When Y substituting for Sr (site 1 of 2) in Sr2Ag2SeTeF2 (P4mm) (1 in 8) is calculated with HSE06 (remark: doubtful: the k-mesh, or the interpolation on it, may be too coarse), the calculated widest band gap in the vicinity of the Fermi level is 1.685 eV.
We ran r²SCAN on triclinic Al5InP2Sb4 (P1) and found that its calculated widest band gap in the vicinity of the Fermi level is 0.753 eV and its calculated energy separation between the highest filled and lowest empty states is 0.753 eV.
When the Y_La defect (site 2 of 2) in tetragonal GaLa5Te8 (I-4) (substituted fraction x = 1/10) is calculated with HSE06, the calculated widest band gap in the vicinity of the Fermi level is 1.439 eV and the calculated energy separation between the highest filled and lowest empty states is 1.439 eV.
We ran HSE06 on the neutral Na_Ir defect in rhombohedral IrNaS2 (R-3m) (28-atom simulation cell) and found that its calculated widest band gap in the vicinity of the Fermi level is 2.135 eV and its calculated energy separation between the highest filled and lowest empty states is 0.000 eV.
We ran DD-PBE0 on rhombohedral AlCrF6 (R-3) and found that its calculated widest band gap in the vicinity of the Fermi level is 8.961 eV, its calculated energy separation between the highest filled and lowest empty states is 8.961 eV and its maximum spin magnetic moment on a single atom is 2.874 μB.
When a neutral Cl vacancy (5-fold site) in CsKCl2F2 (I4mm) (30-atom cell) is calculated with HSE06 (remark: doubtful), the calculated widest band gap in the vicinity of the Fermi level is 3.047 eV.
When the Cd_Sc defect in hexagonal ScSH (P-6m2) (substituted fraction x = 1/8) is calculated with DD-RSH-CAM, the calculated widest band gap in the vicinity of the Fermi level is 1.548 eV and the calculated energy separation between the highest filled and lowest empty states is 0.000 eV.
We ran r²SCAN on the Sb_Se defect (site 1 of 2) in tetragonal AgLa5Se8 (I-4) (substituted fraction x = 1/16) and found that its calculated widest band gap in the vicinity of the Fermi level is 0.959 eV and its calculated energy separation between the highest filled and lowest empty states is 0.000 eV.